First-principles data

When tetragonal TiFe₂Al (P4/mmm, no. 123) is calculated with DFT-LDA (remark: doubtful: it includes the strain energy of another functional's geometry), the heat of formation is -0.42 eV per atom.
When tetragonal HfTiZr₂Ta₄Ge₄ (P4mm, no. 99) (2:2 superlattice) is calculated with DFT (PBEsol), the heat of formation is -0.63 eV per atom.
When monoclinic Ta₄InGa (C2/m, no. 12) is calculated with BEEF-vdW (remark: doubtful: it includes the strain energy of another functional's geometry), the heat of formation is 0.07 eV per atom.
We ran DFT (PBEsol) on monoclinic BaSrAg₄Pd₂ (C2/m, no. 12) (2:2 superlattice) and found that its heat of formation is -0.27 eV per atom.